Crystal; Symmetry; System; Method; Remark; Marcus capture barrier (hole capture at charge -2) [eV]
hexagonal La2O3; P-3m1; Sn on La's site, net spin 0 μB at charge -1 and 1 μB at charge -2, in a metastable form at charge -1; HSE; "one charge is never the lowest (negative U); one vibration describes it poorly; the host also self-traps holes; from an extrapolated curve; such barriers missed their lab check, and real ones can be far lower"; 1.66